Computed values

indium gallium oxide (amorphous, 2 In per 1 Ga), Ga atom (neighbours O at 1.82, 1.86 and 1.90 Å; H at 1.53 Å; nearest metal In at 3.00 Å; 1.53 Å from the defect) at an O vacancy holding one H (charge -1; as H on metal; the missing O was bonded to 2 In and 2 Ga; nearest metals In at 1.6 Å, In at 2.0 Å, Ga at 2.2 Å, Ga at 3.0 Å and Ga at 3.3 Å) by HSE06 ΔSCF on r²SCAN geometries (remark: not checked against measurements; a learned potential made the glass; it may ionize in a larger cell; metals trap two of the electrons, and in HSE06 such forms are almost never as stable as charge +1; includes a lasting rearrangement of the glass; without the cell's charged background, about 0.2 eV higher per unit of positive charge) → Ga 2p core-level binding energy shift relative to the Ga average in the defect-free film -0.64 eV
HfZrO4 (Pc), S on O's site, on the O site with 2 Hf + 2 Zr neighbours at a mean 2.19 Å, net spin 0 μB at charge +6 and 1 μB at charge +5 by DD-r²SCAN (remark: it has rearranged away from the named sites; one charge is never the lowest (negative U); an unsure charge correction; a lower structure may be missing; such values missed their lab check) → vertical photoluminescence energy for electron capture at charge +6 1.35 eV, vertical electron photoionization energy of the defect in charge state +5 5.57 eV
θ-Al2O3, fluorine–hydrogen defect pair (F(O)–H(i)), q = +1, S = 1/2, 3-fold coordinated O site with a mean Al–O distance of 1.83 Å, approximate C1 symmetry by PBEsol on HSE06 geometries (remark: this charge is never the stable one) → total spin population on the Al atoms 0.10 electrons, total spin population on the F atoms 0.03 electrons, total spin population on the H atoms 0.47 electrons, total spin population on the O atoms 0.39 electrons
amorphous Al2SiO5, reaction Al-O + HCl → Al-Cl + H-O of one molecule with one Al-O bond, at one 1.81 Å bond picked as typical, with the attacked Al bonded to 4 O, and the leaving O to 1 Si and 2 Al at angles of 112° and 122° to the bond by rev-vdW-DF2 on r²SCAN+rVV10 geometries (remark: barely checked against measurements; a learned potential made the glass; other bonds change too; probably about 0.2 eV too low, to judge by coupled cluster on molecules; the search is unsure in glasses with a metal; includes the molecule's move from another atom, where it may react more easily) → transition-state energy above the molecule's lowest state beside the bond 1.99 eV
Ru(CO)4* on Al-terminated RuAl(100) precovered by CO* at 7.4 nm⁻², slab cell with a surface area of 1.07 nm² by rev-vdW-DF2 (remark: this method missed its lab check on clean surfaces; an adsorbed state may be short-lived) → adsorption energy E_ads (negative = bound) -2.41 eV
GaAs(110) with 1 ML of OH on Ga and 1 ML of H on As (1 ML = one per top-layer atom of that element), F atom (in F5W; bonded to W; F-W 1.87 Å) of the adsorbed product of the step O-H* + WF6 → O-WF5* + HF, adsorbate coverage of 0.74 per nm² by r²SCAN ΔSCF on r²SCAN+rVV10 geometries (remark: not checked against measurements; the surface is metastable, as it has a lower form; the product may have lower forms) → initial-state contribution to the F 1s core-level shift relative to F bonded to W in gas-phase WF6 -2.08 eV
(33-65) twin boundary of TaN with the WC structure by LDA + Landauer transport (remark: the same calculation in r2SCAN missed its lab check on pure metals' clean boundaries; a lower structure may exist; sensitive to the cell, as the crystal has few channels; its magnetic state is unsure) → specific resistance (resistance × area) 45.7 fΩ m², 1 − T̄ (T̄ = mean electron transmission probability) 65.7 %, Landauer conductance per unit cross-sectional area 0.01438 ×10¹⁵ S/m²
4H-SiC (P63mc), Ti on Si's site next to interstitial C, in its lowest form at each charge by r2SCAN (remark: not checked against measurements) → ε(0/-1) − Ev 1.79 eV, dε(0/-1)/dP, referenced to the VBM 11 meV/GPa, pressure coefficient of the (0/-1) transition level relative to the conduction band, as depth below the CBM -9 meV/GPa
a-InGaZnO (In:Ga:Zn = 2:1:3), Zn atom (bonded to 4 O; 3.86 Å from the defect) at an O vacancy holding two H (charge 0; as two H on metals; the missing O was bonded to 3 In and 1 Zn; nearest metals In at 2.0 Å, In at 2.1 Å, Zn at 2.5 Å, In at 2.6 Å and Zn at 3.2 Å) by HSE06 on r²SCAN geometries (remark: such values missed their lab check; a learned potential made the glass) → ⁶⁷Zn NQCC (C_Q) 23.8 MHz
S substituting for one Sc atom at a depth of 4.8 Å in Sc-terminated ScSi(010), b > a > c, S off-site after relaxation by BEEF-vdW on rescaled rev-vdW-DF2 geometries (remark: the same calculation in rev-vdW-DF2 missed its lab check on pure metals) → energy to replace one scandium atom with sulfur, using gaseous H2S minus H2 as the source and solid scandium as the sink 2.41 eV
defective WZ Zn0.67Mg0.33O with an uncompensated vacancy fraction of 4.17% on the O sublattice, cell relaxed to zero stress, single Zn32Mg16O46 SQS, all units switched together via the layered hexagonal phase by PBEsol (remark: the same calculation in r2SCAN+rVV10 missed its lab check; real films switch at far lower fields) → Ec (intrinsic, max. path slope, forward) 12.2 MV/cm, intrinsic coercive field from the maximum slope of the switching path, backward 12.2 MV/cm
GaN, fluorine–manganese defect pair (F(N)–Mn(Ga)), charge +2, spin 2, about Cs symmetry, nucleus: Mn with 3 N at 1.90 to 1.92 Å and 1 F at 2.29 Å, part of the defect and with the most spin by HSE06 (remark: transition-metal guests' couplings missed their lab check; the orbital term is left out, and may be large) → isotropic hyperfine constant a of ⁵⁵Mn -1.94 MHz, uniaxial hyperfine parameter b of manganese-55 (defined by A∥ = a + 2b) 20.8 MHz
intermediate of the gas-phase protolysis Co(EtCp)2 + HI → Co(EtCp)I + EtCpH, doublet, whose only reacting bonds are the old Co-C and the new H-C; EtCpH: 1-ethylcyclopentadiene by ωB97X-D3(BJ) → length of the Co–C bond that is cleaved in the reaction 2.05 Å, Mayer bond order of the Co–C bond broken in the reaction 2.03, length of the H–I bond that is cleaved in the reaction 2.56 Å, Mayer bond order of the H–I bond broken in the reaction 0.18, Co-I internuclear distance for the bond formed in going from reactants to products 4.26 Å, Mayer bond order of the new Co–I bond made by the reaction 0.04
NH2-functionalized Si(100)-(2×1) with one NH2/H pair on each dimer, identically oriented throughout the row, reaction N-H* + SiH2(NEt2)2 → N-SiH2(NEt2)* + HNEt2 (first ligand exchange), A_cell = 1.18 nm² by HSE06-D3(BJ)//r²SCAN+rVV10 with a ωB97M-V cluster correction (remark: r2SCAN+rVV10 missed its lab check on barriers; a higher saddle may lie on the way; crowded by its periodic images) → activation energy from the adsorbed state 1.11 eV, TS energy relative to isolated reactants 0.36 eV, overall energy barrier including desorption (largest rise from any state to a subsequent one) 1.11 eV
β-Si3N4(0001) with 6.0 NH2 and 6.0 NH per nm², N atom (in C8H20N3W; bonded to C and W; one of 2 alike) of the adsorbed product of the step N-W(NtBu)2(NMe2)* + NH3 → N-W(NtBu)2(NH2)* + HNMe2 (earlier: W(NtBu)2(NMe2)2 binds at N-H and loses NMe2 as HNMe2), coverage 0.67 per nm² by PBEsol ΔSCF on r²SCAN+rVV10 geometries (remark: not checked against measurements; the product may have lower forms) → core-level N 1s binding-energy shift (relative to N bonded to C and W in gaseous W(NtBu)2(NMe2)2) -0.96 eV
Ir in place of one Rh atom 0.7 Å below the stepped Rh(211) surface by BEEF-vdW on rescaled rev-vdW-DF2 geometries (remark: the same calculation in rev-vdW-DF2 missed its lab check on pure metals) → reaction energy ΔE for host + Ir(s) → Ir-substituted host + Rh(s) 0.06 eV, energy of the impurity at this site relative to the same kind of site 4.5 Å deep (negative means more stable here) 0.11 eV
interstitial H atom beneath the Ru(10-11) surface, least tightly bound of 10 adsorbed H per cell (15.1 per nm²), incorporated at its most favorable site 2.15 to 4.3 Å into the slab, with the others kept on the surface by BEEF-vdW on rescaled rev-vdW-DF2 geometries (remark: the same calculation in rev-vdW-DF2 missed its lab check on pure metals) → relative energy vs. surface H 0.73 eV
antimony-doped TiO2 in the anatase (I41/amd) structure (Sb on 3.12% of Ti sites, 9.1×10²⁰ Sb atoms per cm³), regularly spaced neutral dopants, constrained to the pristine r2SCAN cell, no SO coupling by TASK on r²SCAN geometries (remark: the same calculation in HSE06 missed its lab check) → Fermi energy measured from the top of the valence band 3.409 eV, conduction-electron optical mass m_opt 0.945 m_e, unscreened plasma frequency 1.16 eV
2H-MoTe2 (P63/mmc) with V on 12.5% of the Mo sites (1.6×10²¹ cm⁻³), bulk layered crystal, periodic array of neutral dopants, at the undoped r2SCAN+rVV10 lattice, no spin-orbit coupling by r²SCAN on r²SCAN+rVV10 geometries (remark: not checked against measurements; the band is ill-defined at some k-points; the mass is rough, as the band is strongly mixed) → band velocity renormalization v/v_undoped at the Fermi surface (corrected for Brillouin-zone folding) 0.92
bare Co(0001), ordered monolayer of the sulfonic acid C10H5F17O3S (R-SO3H → RSO3* + ½ H2, R = 1H,1H,2H,2H-perfluorodecyl), 3.81 molecules per nm², 2 per cell by BEEF-vdW on rev-vdW-DF2 geometries (remark: this kind of calculation missed its lab check; such changes were mostly too negative) → coating-induced work function change -0.29 eV
amorphous In-Zn oxide (In:Zn = 1:3), Zn atom (bonded to 4 O; 3.37 Å from the defect) at interstitial H (charge -1; as a hydroxyl; nearest metals In at 2.6 Å, Zn at 2.7 Å, In at 2.7 Å, Zn at 2.9 Å and Zn at 2.9 Å) by r2SCAN (remark: not checked against measurements; a learned potential made the glass; it may ionize in a larger cell; metals trap two of the electrons, and in HSE06 such forms are almost never as stable as charge +1; includes a lasting rearrangement of the glass; without the cell's charged background, about 0.2 eV higher per unit of positive charge; with the core hole its sign may differ) → Zn 1s binding energy shift without final-state effects, relative to the Zn average in the defect-free film 0.35 eV, defect-induced initial-state shift in the Zn 1s binding energy of the same atom 0.20 eV
HfO2 (Pca21), C on O's site, on the O site with 4 Hf neighbours at a mean 2.18 Å, net spin 0 μB at charge +6 and 1 μB at charge +5, in a metastable form at charge +5 by r2SCAN (remark: it has rearranged away from the named sites; one charge is never the lowest (negative U); an unsure charge correction; a lower structure may be missing; this method missed its lab check) → ε(+6/+5) − Ev 3.36 eV, Ec − ε(+6/+5) 1.58 eV
Al3Nb (I4/mmm, no. 139), potassium-for-aluminum substitution (K(Al)), most stable of the symmetry-inequivalent sites by optB86b-vdW on r²SCAN geometries (remark: not checked against measurements) → K impurity formation energy, referenced to bulk K and bulk Al 5.02 eV
decomposition of adsorbed SiH2I2 to adsorbed SiHI2 and adsorbed H on silicon-terminated C54 TiSi2(111) with 8.8 preadsorbed bromine atoms per square nanometer, slab cell with a surface area of 1.36 nm² by harmonic transition-state theory on optB88-vdW//rev-vdW-DF2 (remark: the same calculation in rev-vdW-DF2 missed its lab check on clean surfaces' barriers; the surface itself rearranges; the layer rearranges into a lower form than its reference; the layer has a lower arrangement that the search missed; the barrier may be too high, as the path starts above the reactants' lowest state; counts from the reactant's rearranged layer; the top may be too high, as its layer is in a higher form than the reactant's; the search may have missed a lower arrangement of the layer; may include a further rebuilding of the surface; the layer is metastable) → base-10 logarithm of the forward reaction rate constant in s⁻¹ at 200 °C -9.3, base-10 logarithm of the forward reaction rate constant in s⁻¹ at 300 °C -5.4, base-10 logarithm of the forward reaction rate constant in s⁻¹ at 400 °C -2.7
a-Al2O3 between two TiN(001) contacts, added O atom (bonded to 2 Al at 1.86 to 1.91 Å and 1 Ti at 1.97 Å; 1.9 Å into the amorphous Al2O3 from the electrode's outer plane) at interstitial O (1.9 Å into the amorphous Al2O3 from the electrode's outer plane) in a stack by PBEsol ΔSCF on r²SCAN geometries (remark: atoms' shifts narrowly missed their lab check; one small model of the interface; the stack has a lower, rebuilt form; includes a wider rearrangement of the stack; the oxide's binding energies are probably too high) → O 1s XPS peak position in binding energy (EF = 0, calibrated to one measured peak) 530.60 eV
β-ZrF4(-111), ligand transfer F* + SOCl2 → Cl* + SOFCl, which hands Cl to a top Zr atom (originally bonded to 6 F), 1.80 nm² cell by ωB97M-V//r²SCAN+rVV10 (remark: not checked against measurements) → adsorption energy of the unreacted molecule (negative = exothermic) -0.83 eV, reaction energy from the separated reactants to the separated products 0.35 eV, E(adsorbed products) − E(separated reactants) 0.69 eV, energy of the separated products relative to the separated reactants, in the most stable surface configuration found 0.14 eV
hydroxylated monoclinic ZrO2(-111) surface carrying 4.5 bridging OH per nm², ordered monolayer of the silanetriol C4H12O3Si (O-H* + R-Si(OH)3 → O-Si(OH)2R* + H2O, R = butyl), packing density 2.25 molecules/nm², 1 per supercell by BEEF-vdW on rev-vdW-DF2 geometries (remark: this kind of calculation missed its lab check; such changes were mostly too negative; the silanes aren't cross-linked; protons moved, so the layer isn't quite the equation's product; includes a rearrangement of the surface) → coating-induced work function change Δφ from the vacuum level shift under flat-band conditions -0.66 eV
pristine W(110), band of the Si-C stretch of CH3 bonded to Si (one mode per cell) at the reacting site after the step SiMe3(NMe2) → SiMe3* + NMe2*, 1.1 nm² per periodic cell by rev-vdW-DF2 (remark: not checked against measurements; the product may have lower forms) → out-of-plane IR intensity per cell 1.4 km/mol
OH-terminated α-cristobalite SiO2(101) with 4.9 OH nm⁻² as single silanols, reaction In-O-H* + ZnEt2 → In-O-ZnEt* + C2H6 (next cycle's ligand exchange; following O-H* + InMe3 → O-InMe2* + CH4 and then O-InMe2* + H2O → O-InMe(OH)* + CH4 and then O-InMe(OH)* + H2O → O-In(OH)2* + CH4; the grafted In is bonded to one O and one OH of the surface), A_cell = 1.63 nm² by HSE06-D3(BJ)//r²SCAN+rVV10 (remark: not checked against measurements; other bonds change too; the starting surface has a lower form) → reaction energy from separated reactants to separated products -1.44 eV, energy change on going from infinitely separated reactants to surface-bound products, before any desorb -1.65 eV, energy cost of releasing the product molecule from the surface into the gas phase 0.21 eV
AlN, technetium-for-aluminum substitution (Tc(Al)), charge -2, spin 2, about Cs symmetry, nucleus: Al with 4 N at 1.82 to 1.91 Å, 3.33 Å from the atom with the most spin, mean of 2 alike by HSE06 → quadrupole coupling constant CQ(²⁷Al) -5.48 MHz, EFG asymmetry (Vxx − Vyy)/Vzz 0.02, spin density integrated over the atom's Voronoi cell 0.010 electrons, atomic s spin population ρs (PAW sphere) 0.002 electrons, local p-channel spin population (PAW-sphere projection) 0.002 electrons, Nd↑ − Nd↓ in the atom's PAW sphere 0.002 electrons
NTa2 (P-3m1, no. 164), isolated [0001] nanowire with a diameter of 1.02 nm, made, 30 atoms/cell, cell formula Ta20N10, 300 K, I ∥ wire axis, site-projected within atomic spheres by r2SCAN (remark: magnetic here, unlike the bulk, perhaps spuriously; functionals differ widely on its moments) → fraction of the ballistic conductance carried by undercoordinated atoms 65.0 %
indium zinc oxide (amorphous, 1 In per 5 Zn), Zn atom (neighbours O at 1.91, 1.94 and 2.03 Å; H at 1.65 Å; nearest metal Zn at 2.86 Å; 1.65 Å from the defect) at interstitial H (charge -1; as H on metal; nearest metals Zn at 1.7 Å, Zn at 1.7 Å, Zn at 2.1 Å, Zn at 2.6 Å and In at 3.1 Å) by r2SCAN (remark: such values missed their lab check; a learned potential made the glass; usually not the lowest form at this charge) → ⁶⁷Zn NQCC (C_Q) -18.4 MHz, electric-field-gradient (EFG) asymmetry η 0.57